compound, system, method, remark, result
S at the Σ5 (210)[001] symmetric tilt grain boundary in fcc Ir, "most stable interstitial site, one solute atom per 0.83 nm²", r2SCAN meta-GGA, this method missed its lab check, segregation energy from a substitutional site in bulk Ir (negative if bound) -1.52 eV
S at the coincidence interface of Ir(111) with TiN(001), "substituting on the most open Ir site, one solute atom per 1.02 nm², matched at 16:11 surface cells, rotated by 4.3°, TiN strained by 3.6% and 0.3%", r2SCAN meta-GGA, "not checked against measurements; an idealized interface, with no sites tried inside the TiN", segregation energy from a substitutional site in bulk Ir (negative if bound) -0.94 eV
"interfacial Co in the Ir(111)/SiO2(0001) coincidence interface (crystalline SiO2, α-quartz structure, O-terminated)", "1 solute per 0.83 nm², 13:4 surface unit cell match, twist angle 13.9°, SiO2 strain -0.4% and -0.4%", RPBE, "not checked against measurements; an idealized interface, with no sites tried inside the SiO2; the partner has distorted", segregation energy from a substitutional site in bulk Ir (negative if bound) (most stable site) -0.28 eV